First-principles data

At the HSE level, Y5Ni2Sn (space group Fmmm) shows a density of states within about 0.4 eV of the Fermi level of 0.803 states/eV per atom.
According to rMS-RPBEl, Ba on the Sr site (BaSr) (20-fold site) in Sr3Pd7In2 (space group R-3m, rhombohedral) (1 out of 12) has a density of states within about 0.4 eV of the Fermi level of 0.427 states/eV per atom.
According to HSE, PtPd3Te8 (space group C2/m, monoclinic) has a density of states within about 0.4 eV of the Fermi level of 0.361 states/eV per atom.
At the GGA-PBEsol level, B on the C site (BC) in Hf4AuC2S (space group P-6m2, hexagonal) (1 out of 8) shows a density of states within about 0.4 eV of the Fermi level of 0.426 states/eV per atom.